Formula; Symmetry; Case; Functional; Remark; Result
Pd5Pt3Ge4Si4; Pm; -; r2SCAN meta-GGA; -; density of states within about 0.4 eV of the Fermi energy 0.254 states/eV per atom
RuPt2; Immm; -; WC; -; density of states within about 0.4 eV of the Fermi energy 1.443 states/eV per atom
LiTi2O4; Imm2; bismuth-for-titanium substitution (site 2 of 2), 1 out of 10; r2SCAN meta-GGA; -; density of states within about 0.4 eV of the Fermi energy 0.190 states/eV per atom
TaWS3Se; P3m1; neutral selenium-site vacancy, supercell of 24 atoms; r2SCAN meta-GGA; doubtful; density of states within about 0.4 eV of the Fermi energy 0.383 states/eV per atom
CeNi2GaP; Fmm2; -; DFT (PBEsol); -; density of states within about 0.4 eV of the Fermi energy 1.645 states/eV per atom
PtAu; R-3m; -; r2SCAN meta-GGA; -; density of states within about 0.4 eV of the Fermi energy 0.588 states/eV per atom
CuAlSn2O6; R3; Cd substituting for Al, 1 in 4; DFT (PBE); -; density of states within about 0.4 eV of the Fermi energy 0.208 states/eV per atom
Cu6GaSn; P-6m2; -; r2SCAN+rVV10; -; density of states within about 0.4 eV of the Fermi energy 0.271 states/eV per atom
Hf2ZrTi3C2N4; Amm2; -; revTPSS; doubtful: the k-mesh, or the interpolation on it, may be too coarse; density of states within about 0.4 eV of the Fermi energy 0.310 states/eV per atom
ScAlGa; Imma; -; DFT (PBEsol); -; "density of states within about 0.4 eV of the Fermi energy 0.505 states/eV per atom; highest Gamma-point phonon wavenumber of the calculated cell 438.7 1/cm; ΔH_mix relative to ScAl2 (Fd-3m) and ScGa2 (Fd-3m) -22.91 meV/atom"
AgCu5Sn2; Pmm2; Ga substituting for Sn (site 1 of 2), 25% Ga; DFT-LDA; -; density of states within about 0.4 eV of the Fermi energy 0.271 states/eV per atom
CoAl7; P-6m2; nickel-for-cobalt substitution, 1 out of 4; r2SCAN meta-GGA; -; "density of states within about 0.4 eV of the Fermi energy 0.390 states/eV per atom; electron spin polarization in an energy window around EF -4.10 %; net spin magnetic moment per cell 2.181 μ_B; highest spin magnetic moment among all atomic sites 0.816 μ_B"
MnP-type CoAs; -; -; DFT-LDA; -; "density of states within about 0.4 eV of the Fermi energy 0.629 states/eV per atom; electron spin polarization in an energy window around EF 2.29 %; highest spin magnetic moment among all atomic sites 0.098 μ_B"
MoP; P3m1; tellurium-for-phosphorus substitution, 1 out of 18; DFT-LDA; -; density of states within about 0.4 eV of the Fermi energy 0.402 states/eV per atom
ordered Ta0.375Nb0.625N; Pm; vanadium-for-niobium substitution (site 1 of 5), 1 out of 10; DFT (PBEsol); -; density of states within about 0.4 eV of the Fermi energy 0.208 states/eV per atom
ZrN; P63/mmc; neutral interstitial oxygen atom, supercell of 36 atoms; DFT (PBE); -; density of states within about 0.4 eV of the Fermi energy 0.269 states/eV per atom